Formula	Symmetry	System	Theory	Strain energy [meV per atom]	avg. in-plane stress (+ = tension) [GPa]
NbAlB₄	Pmmm	+1.2% (100) biaxial strain	PET-MAD-S 1.6 (machine-learned potential)	3.576	5.383